{"formula": "Li₂Cs₃Br₅", "sg": "Cm, monoclinic", "case": "Br-site S (SBr) (3-fold site), site fraction 1/15", "xc": "WC", "remark": "doubtful: it includes the strain energy of another functional's geometry", "ΔE_sub [eV]": 2.81}
{"formula": "L10 IrV", "case": "vanadium-site W (W_V), site fraction 1/16", "xc": "AM05", "remark": "doubtful: it includes the strain energy of another functional's geometry", "ΔE_sub [eV]": 0.48}
{"formula": "Ag2CO3", "sg": "P21/m", "case": "Zr substituting for Ag, 1 in 12", "xc": "SevenNet-l3i5 (machine-learned potential)", "ΔE_sub [eV]": -4.35}
{"formula": "Pd₂CoFeP₂", "sg": "P4̄m2, tetragonal", "case": "Pd-site Ag (AgPd), site fraction 1/8", "xc": "DFT-r2SCAN", "ΔE_sub [eV]": 1.04}